optPBE-vdW run on Ti2NbRu6Al3 (space group P-3m1), (10-10) surface, 7.4 Å film finished: vacuum work function = 4.32 eV
rev-vdW-DF2 run on PbSnTe2 (space group Amm2), Sb substituting for Sn, 1 in 6 finished: theoretical gap between the highest occupied and lowest unoccupied levels = 0.000 eV
HSE06 run on BaBF5 (space group Pmn2_1, no. 31), (100) surface plane, 7.4 Å film finished: theoretical minimum direct band gap = 8.307 eV
r²SCAN run on CsHgBrI2 (space group P2_1/m, no. 11) finished: formation energy per atom = -1.16 eV atom⁻¹
HSEsol run on SrPb3Ti4O12 (space group Amm2) finished: theoretical widest DOS gap near the Fermi level EF = 3.176 eV, theoretical gap between the highest occupied and lowest unoccupied levels = 3.176 eV
r²SCAN run on Nb3V3CoRh (space group R3) finished: formation energy per atom = -0.16 eV atom⁻¹
WC run on La3Pt2CuIn3 (space group P-62m, no. 189) finished: electronic DOS in a window of about ±0.4 eV centered on the Fermi energy = 0.592 states/eV per atom
GGA-PBEsol run on Zr4InGeN2 (space group P-6m2, no. 187), (11-20) surface plane, 6.5 Å film finished: electronic DOS in a window of about ±0.2 eV centered on the Fermi energy = 0.580 states/eV per atom